| compound | space group | method | result |
|---|---|---|---|
| Ca2TiGeO6 | P4/mmm, no. 123 | DFT-r2SCAN | shear modulus G 125 GPa; modulus of elasticity in tension 310 GPa; transverse contraction ratio 0.24; density 4.52 g/cm3; bulk modulus under hydrostatic loading 201 GPa; universal anisotropy index A^U 0.00 |
| Na2CoU2(C2O4)6·4H2O | P-1, no. 2 | r2SCAN+U | depth of the opposite-spin VBM below the overall VBM 0.73 eV; CBM offset between the two spin channels 0.81 eV |
| AgAlSnS4 | I-4, no. 82 | r2SCAN shifted to the HSE06 gap | refractive index in the long-wavelength limit 2.35; clamped-ion dielectric permittivity ε(∞) 5.54; n at 589 nm 2.51; optical birefringence (λ → ∞) 0.038; birefringence value (Δn) at λ = 589 nm 0.047; ν_d 9.4 |
| V2GaN | R-3m, no. 166 | DFT-r2SCAN | imaginary dielectric function ε_2 (interband only) at 3 eV 13; imaginary dielectric function ε_2 (interband only) at 5 eV 11 |
| Mg2Au8Al | Immm, no. 71 | DFT-r2SCAN | average volume of magnesium atoms by Bader partitioning 5.5 Å^3; average volume of gold atoms by Bader partitioning 22.0 Å^3; average volume of aluminum atoms by Bader partitioning 5.8 Å^3 |
| HfRh4Zn2Ga | P4/mmm | DFT-r2SCAN | V/N 14.2 A^3/atom |
| CrNi3Sb4 | P-3m1, no. 164 | DFT-r2SCAN | λ at the reflectance dip 460 nm; reflectance R(λ_dip) 43 % |
| CaOs4Si2 | Cmmm, no. 65 | DFT-r2SCAN | average volume of calcium atoms by Bader partitioning 12.4 Å^3; average volume of osmium atoms by Bader partitioning 17.0 Å^3; average volume of silicon atoms by Bader partitioning 15.3 Å^3 |